First-principles data

Crystal	Space group	System	Method	Remark	Result
GaAl3P4	No. 215	Si on the Al site (Si_{Al}), ordered alloy	r²SCAN with HSE06 band edges	this method missed its lab check	highest stable charge 1 e; lowest stable charge 0.00 e
MgZn7Se8	No. 216	Pt interstitial defect (Pt_{i}), ordered alloy	DD-RSH-CAM	a lower state may be missing; this method missed its lab check	highest stable charge 2 e; lowest stable charge 0.00 e
c-boron arsenide	-	K on the B site (K_{B})	r²SCAN with HSE06 band edges	a further charge may be stable	highest stable charge 1 e; lowest stable charge -2 e
Ga7AlAs8	No. 216	Sn on the As site (Sn_{As}), ordered alloy, 16e site, CN = 4 (Ga), mean bond 2.46 Å	r²SCAN with HSE06 band edges	this method missed its lab check	highest stable charge 0.00 e; lowest stable charge -1 e
InAlP2	No. 115	W on the In site (W_{In})	HSE	a charge may not be stable	highest stable charge 2 e
low quartz (silica)	-	Pd interstitial defect (Pd_{i})	DD-RSH-CAM	a lower state may be missing; a charge may not be stable; the carriers may be the host's own; this method missed its lab check	highest stable charge 3 e
MgZnO2	No. 26	P on the O site (P_{O}), ordered alloy, Wyckoff position 2a, neighbors: 2 Mg + 2 Zn, mean distance 1.98 Å	DD-RSH-CAM	this method missed its lab check	highest stable charge 7 e; lowest stable charge -1 e
HfZrO4	P21	Er on Zr's site, an ordered alloy	HSE	not checked against measurements	highest stable charge 1 e; lowest stable charge -1 e
Al8SbAs7	No. 216	Ni interstitial defect (Ni_{i}), ordered alloy	HSE	a lower state may be missing; this method missed its lab check	highest stable charge 1 e; lowest stable charge 0.00 e
InAl7N8	No. 8	Mg on the In site (Mg_{In}), ordered alloy	DD-RSH-CAM	a further charge may be stable; this method missed its lab check	highest stable charge 1 e